Simulation summary

Q: What does r2SCAN give for Sm3Ru (Pnma)?
A: The D(EF) is 0.79 per eV per atom.

Task: estimate the r2SCAN result for BaAg5Cd (I-4m2).
Answer: D(EF) 0.49 per eV per atom

Task: estimate the r2SCAN result for TaNi4Cu (F-43m).
Answer: D(EF) 0.62 per eV per atom

Q: What does r2SCAN give for Cu5Au (Amm2)?
A: The D(EF) is 0.30 per eV per atom.

Task: estimate the r2SCAN result for Zr5Bi (Cmmm).
Answer: D(EF) 0.99 per eV per atom

Q: What does r2SCAN give for InSnO2 (R-3m)?
A: The D(EF) is 0.12 per eV per atom.

Task: estimate the r²SCAN+rVV10 result for Ba6RhTe2I3 (C2/m).
Answer: D(EF) 0.66 per eV per atom

Q: What does r2SCAN give for Y3GaAl2 (P-3m1)?
A: The D(EF) is 0.33 per eV per atom.